Simulation summary

According to harmonic transition-state theory on optB88-vdW//rev-vdW-DF2, SiH3CH3* ⟶ SiH2CH3* + H* at the Si-terminated (011) facet of RhSi (MnP structure type, lattice constants b < a < c) (remark: the same calculation in rev-vdW-DF2 missed its lab check on barriers) has a log10 of the rate constant of the forward reaction in s⁻¹ at 200 °C of 12.3, a log10 of the rate constant of the forward reaction in s⁻¹ at 300 °C of 12.4, a log10 of the rate constant of the forward reaction in s⁻¹ at 400 °C of 12.4, a log10 of the reverse reaction rate per site in s⁻¹ at unit coverages and 300 °C of 4.4 and a log10 of the reactive sticking probability at 300 °C of -0.1.
At the harmonic transition-state theory on optB88-vdW//rev-vdW-DF2 level, decomposition of adsorbed Si(CH3)2 to adsorbed SiCH3 and adsorbed CH3 on the Ru(0001) surface (remark: the same calculation in rev-vdW-DF2 missed its lab check on barriers) shows a log10 of the rate constant of the forward reaction in s⁻¹ at 200 °C of 10.5, a log10 of the rate constant of the forward reaction in s⁻¹ at 300 °C of 10.9, a log10 of the rate constant of the forward reaction in s⁻¹ at 400 °C of 11.2 and a log10 of the reverse reaction rate per site in s⁻¹ at unit coverages and 300 °C of 6.4.